Computed values

tetragonal Fe2Co2Al3Si (P4/mmm), +1% uniaxial strain parallel to [001] | SevenNet-0 (machine-learned potential) | energy difference ΔE with respect to the unstrained lattice: 0.641 meV per atom | stress along the uniaxial loading direction (positive for tension): 1.799 GPa